tetragonal Zn2TeSe [I-42d]; HSE06 hybrid DFT; calculated electronic band gap: 2.22 eV [expt.: ZnSe0.5Te0.5 (alloy, F-43m): band gap = 2.12 eV]